Compound & Space group & Functional & Volume per atom [Å³ per atom] \\
\hline
Mn1 O3 V1 & Pna21 & r²SCAN & 10.8 \\